r2SCAN+rVV10 run on Fd-3m SrPd2(111) on P63/mmc MoS2(0001) finished: shortest interatomic distance across the interface = 2.57 angstrom, interface dipole = -1.74 eV